DFT results

Cr5MgS8 (space group I-4m2), temperature: 600 K | r²SCAN | κ_lat: 5.6 W m-1 K-1 | lattice thermal conductivity κ_pure of isotopically pure material: 5.6 W m-1 K-1 | lattice thermal conductivity at a grain size of 100 nm: 3.6 W m-1 K-1 | lattice thermal diffusivity: 2.6 mm²/s | CV/V: 2.17 MJ/(m³ K) | anharmonic phonon linewidth as a percentage of phonon frequency (weighted by heat capacity): 1.5